Formula & Case & Functional & Remark & Initial-state ΔBE(Zn 1s) vs. the Zn mean in the defect-free film [eV] & Defect-induced initial-state shift in the Zn 1s binding energy of the same atom [eV] \\
\hline
amorphous gallium-zinc oxide (1:2 Ga:Zn) & Zn atom (bonded to 3 O; to 4 O without the defect; 1.58 Å from the defect) at an O vacancy (charge 0; the missing O was bonded to 1 Ga and 2 Zn; nearest metals Zn at 1.6 Å, Zn at 1.6 Å, Ga at 1.6 Å, Zn at 3.3 Å and Zn at 3.4 Å) & r²SCAN & not checked against measurements; a learned potential made the glass; with the core hole its sign may differ & 0.55 & 0.91 \\
low-density a-InGaZnO4 (ρ = 5.53 g/cm³) & Zn atom (bonded to 4 O; 3.72 Å from the defect) at an O vacancy holding one H (charge -1; as H on metal; the missing O was bonded to 3 In and 1 Zn; nearest metals Zn at 2.1 Å, In at 2.3 Å, In at 2.5 Å, In at 2.5 Å and In at 2.8 Å) & r²SCAN & not checked against measurements; a learned potential made the glass; it may ionize in a larger cell; metals trap two of the electrons, and in HSE06 such forms are almost never as stable as charge +1; without the cell's charged background, about 0.2 eV higher per unit of positive charge; with the core hole its sign may differ & 0.12 & -0.10 \\
amorphous In-Ga-Zn-O (In:Ga:Zn = 1:4:1) & Zn atom (neighbours O at 1.92, 2.00, 2.05 and 2.07 Å; nearest metal Ga at 2.95 Å; 2.9 Å from the defect) at interstitial H (charge +1; as a hydroxyl; nearest metals Zn at 2.5 Å, Ga at 2.6 Å, In at 2.6 Å, Ga at 2.8 Å and Ga at 2.8 Å) & r²SCAN & not checked against measurements; a learned potential made the glass; includes a lasting rearrangement of the glass; without the cell's charged background, about 0.2 eV higher per unit of positive charge; with the core hole its sign may differ & 0.58 & 0.31 \\
amorphous In-Ga-Zn-O (In:Ga:Zn = 1:3:6) & Zn atom (bonded to 4 O; 3.50 Å from the defect) at an O vacancy (charge 0; the missing O was bonded to 1 Ga and 3 Zn; nearest metals Zn at 1.4 Å, Ga at 1.6 Å, Zn at 2.4 Å, Zn at 2.6 Å and Zn at 3.3 Å) & r²SCAN & not checked against measurements; a learned potential made the glass; includes a lasting rearrangement of the glass; with the core hole its sign may differ & -0.28 & -0.10 \\